{"compound": "Mg2SnGeP4", "space_group": "I-4", "method": "DFT (r2SCAN)", "Frohlich binding (hole) [meV]": 16, "Frohlich binding (electron) [meV]": 15}
{"compound": "c-BN", "method": "DFT (r2SCAN)", "Frohlich binding (hole) [meV]": 104, "Frohlich binding (electron) [meV]": 75}
{"compound": "BCuSSe", "space_group": "Cc", "method": "DFT (r2SCAN)", "Frohlich binding (hole) [meV]": 10, "Frohlich binding (electron) [meV]": 9}
{"compound": "wurtzite-derived Mg2N3P", "method": "DFT (r2SCAN)", "Frohlich binding (hole) [meV]": 195, "Frohlich binding (electron) [meV]": 102}
{"compound": "chalcopyrite CdP2Sn", "space_group": "I-42d", "method": "DFT (r2SCAN)", "Frohlich binding (hole) [meV]": 8, "Frohlich binding (electron) [meV]": 4}
{"compound": "RbBC4N4", "space_group": "I41/a", "method": "DFT (r2SCAN)", "remark": "The slope is steeper than 3 meV/K, far beyond any that we have tested, so it's doubtful", "Frohlich binding (hole) [meV]": 263, "Frohlich binding (electron) [meV]": 305}
{"compound": "BiInSe3", "space_group": "R3m", "method": "DFT (r2SCAN)", "Frohlich binding (hole) [meV]": 25, "Frohlich binding (electron) [meV]": 12}